Calculated properties

1. amorphous-phase InGaZnO4, O atom (bonded to 1 In, 1 Ga and 1 Zn; to 1 In, 1 Ga and 2 Zn without the defect; 2.05 Å from the defect) at an O vacancy (charge 0; the missing O was bonded to 2 In, 1 Ga and 1 Zn; nearest metals In at 1.9 Å, Zn at 2.0 Å, Ga at 2.0 Å, In at 2.1 Å and Zn at 3.3 Å): r²SCAN (remark: not checked against measurements; a learned potential made the glass; with the core hole its sign may differ) O 1s binding energy shift in the initial-state approximation, relative to the O mean in the pristine film -0.11 eV, O 1s binding energy shift without final-state effects, relative to the same atom in the absence of the defect -0.05 eV